Sr substituting for Ba (site 2 of 2) in Ba3FeSn2O9 (space group P-3m1) (1 in 9) was studied in HISS, where its net spin moment of the cell equals 12 μB and its largest spin moment on one atom equals 3.887 μB.
A gallium dopant on a silicon site in Cu2FeSiSe4 (space group Fmm2, orthorhombic) (1 of 4 replaced) was studied in BEEF-vdW (remark: doubtful), where its net spin moment of the cell equals 0.205 μB and its largest spin moment on one atom equals 3.133 μB.
A titanium dopant on a lanthanum site in LiLa2FeO6 (space group R-3, rhombohedral) (1 of 8 replaced) was studied in DFT (PBEsol) (remark: not the ground state), where its net spin moment of the cell equals 11 μB and its largest spin moment on one atom equals 2.062 μB.
Within r2SCAN+rVV10, an iron dopant on a gallium site in ordered In0.75Ga0.25As0.75Sb0.25 (space group P1, triclinic) (1 of 4 replaced) is found to have a net spin moment of the cell of 4.94 μB and a largest spin moment on one atom of 3.556 μB.
Within DFT (PBEsol), a neutral zinc interstitial in zinc-blende ZnPo (simulation box of 32 atoms) (remark: doubtful) is found to have a net spin moment of the cell of 0.249 μB and a largest spin moment on one atom of 0.064 μB.
A hafnium dopant on a silver site in silver tetracyanoborate (space group P-43m, cubic) (1 of 4 replaced) was studied in AM05, where its net spin moment of the cell equals 0.998 μB and its largest spin moment on one atom equals 0.355 μB.
Within rev-vdW-DF2, a magnesium dopant on an aluminum site (site 3 of 3) in In2Ga2Al3N7 (space group Cm, monoclinic) (1 of 6 replaced) (remark: doubtful: the moment doesn't fit the electron count, so bands are partly filled on this k-mesh) is found to have a net spin moment of the cell of 0.605 μB and a largest spin moment on one atom of 0.089 μB.
A nitrogen dopant on an oxygen site (5-fold site) in Na2BaMgP2O8 (space group P-3, trigonal) (1 of 24 replaced) was studied in r2SCAN+D4, where its net spin moment of the cell equals 1 μB and its largest spin moment on one atom equals 0.548 μB.
A tin dopant on an aluminum site in Co2FeAl (space group Fm-3m, cubic) (1 of 8 replaced) was studied in TASK, where its net spin moment of the cell equals 42.11 μB and its largest spin moment on one atom equals 3.100 μB.
A titanium dopant on a zirconium site (site 1 of 2) in ordered Hf0.2Zr0.8Co (space group P4/mmm, tetragonal) (1 of 16 replaced) was studied in DFT (r2SCAN) (remark: doubtful), where its net spin moment of the cell equals 19.48 μB and its largest spin moment on one atom equals 1.478 μB.
Within hybrid DFT (HSE06), a chlorine dopant on an oxygen site (next to 1 Sc and 2 V) in Sc2V3O8 (space group C2/m, monoclinic) (1 of 16 replaced) is found to have a net spin moment of the cell of 11 μB and a largest spin moment on one atom of 1.628 μB.
Within N12, a sulfur dopant on a chlorine site (site 2 of 2) in Ti2HgCl4 (space group P-1, triclinic) (1 of 16 replaced) (remark: doubtful: a missing or small moment may come from starting with too little spin, or none) is found to have a net spin moment of the cell of 0.017 μB and a largest spin moment on one atom of 0.013 μB.